Calculated properties

| Crystal | Symmetry | Functional | Remark | Energy of mixing from LaFeSi2 and LaFeGe2 in the P21/m structure [meV/atom] |
|---|---|---|---|---|
| monoclinic Fe4La4Si5Ge3 | Cm, no. 8 | r²SCAN+rVV10 | doubtful: it includes the strain energy of another functional's geometry | -14.19 |